{"formula": "B2 O4 Sr1", "sg": "Pbcn", "xc": "r2SCAN meta-GGA", "calculated energy gap [eV]": 5.64}
{"formula": "As1 Bi3 Ga4", "sg": "P-43m", "xc": "r2SCAN+rVV10", "shear modulus G [GPa]": 28, "E-modulus [GPa]": 70.4}
{"formula": "Al2 Ga3 La3 O14 Sn1", "sg": "P321", "xc": "the RPA on formation and cohesion (on r2SCAN's orbitals)", "remark": "from white Sn", "E_f (RPA) [eV atom⁻¹]": -2.94}
{"formula": "Ni3 O11 P3", "sg": "P21/c", "xc": "r2SCAN+U", "E_form [eV atom⁻¹]": -1.97}
{"formula": "Ga1 N1 Ta3", "sg": "Pm-3m", "xc": "r2SCAN meta-GGA", "volume per atom [Å³ per atom]": 15.0}
{"formula": "Sr2Cu6P5", "sg": "I4/mmm", "case": "(116) surface", "xc": "DFT (PBEsol)", "work function φ [eV]": 3.86}
{"formula": "Ag2 Ge2 Sr1 (112) surface", "sg": "I4/mmm", "xc": "r2SCAN meta-GGA", "γ_surf [J/m^2]": 0.78}
{"formula": "O6 Sr3 V1", "sg": "Cm", "xc": "HSE06 hybrid DFT", "E_form [eV atom⁻¹]": -2.69}
{"formula": "Ga2 Mg1 Ni3", "sg": "P63/mmc", "xc": "r2SCAN meta-GGA", "density ρ [g/cm3]": 7.29, "energy relative to the most stable decomposition products [meV/atom]": 6, "cohesive energy [eV atom⁻¹]": 3.92, "density of states at the Fermi energy [per eV per atom]": 0.34}
{"formula": "Au1 Be2 Zr2", "sg": "P4/mbm", "xc": "r2SCAN meta-GGA", "net magnetic moment μ [μB/atom]": 0.00}
{"formula": "Cu1 Ga1 Hg2 S4 (101) surface", "sg": "I-42m", "xc": "r2SCAN meta-GGA", "γ_surf [J/m^2]": 0.33}
{"formula": "Na5AgO4", "sg": "C2/m", "xc": "DD-r2SCANH with spin-orbit coupling", "smallest vertical gap relative to the band gap E_g, both from DD-r2SCANH [eV]": 0.08}